Task: estimate the r²SCAN result for Gd2Ni2Al intermetallic in Immm.
Answer: 3p-projected electron count per Al site in the occupied bands 2.4 and Al 3p-band center vs. EF (occupied states) -2.43 eV

Q: What does r2SCAN+rVV10 give for RbMgAuTe2 in Cmme?
A: The volume is 33.3 Å3/atom.

Q: What does r2SCAN+rVV10 give for Ba4RhAuZn2 in P-6m2?
A: The principal EFG component Vzz at the Rh site is 7.14 ×10²¹ V/m² and the (Vxx − Vyy)/Vzz at the Rh site is 0.00.

Q: What does r²SCAN give for FeMo2S4 (iron molybdenum sulfide) in C2/c?
A: The bulk modulus K is 101 GPa.